We ran DFT (PBEsol) on Cu2ScAlS3Se in P1 and found that its Voigt–Reuss–Hill shear modulus is 19.17 GPa, its E_VRH is 52.26 GPa, its Poisson's ratio (Voigt–Reuss–Hill average) is 0.363, its longitudinal sound speed in the polycrystalline material is 4.753 km s⁻¹ and its polycrystalline transverse sound velocity is 2.205 km s⁻¹.
We ran DFT-LDA on PdInSn in F-43m and found that its calculated E_gap is 0.0 eV.
We ran HSE06 hybrid DFT on BiInO3 in Pmc21 (on the lattice of BiGaO3) and found that its calculated E_gap is 3.4 eV.
We ran DFT (PBEsol) on Zn4Se2STe in Cm and found that its ΔEf is -0.6 eV per atom.